According to r²SCAN, the (100) surface of LiLaTiO4 (P4/nmm) (3.8 Å film) has an electron affinity of 2.10 eV.